a shorted capacitor of tetragonal (P4mm) BaTiO3 (001) between SrO-ended SrRuO3(001) electrodes, 17 cation planes thick, ending in TiO2, at -3% biaxial strain, cubic perovskite SrRuO3 strained to fit the film, abrupt single-domain model by r²SCAN+rVV10 (remark: not checked against measurements; sensitive to spin; carriers spilled into the film in r2SCAN+rVV10, so barriers and fields reflect a pinned band edge, not the interface) → electric displacement field at the center of the film 40.5 μC/cm2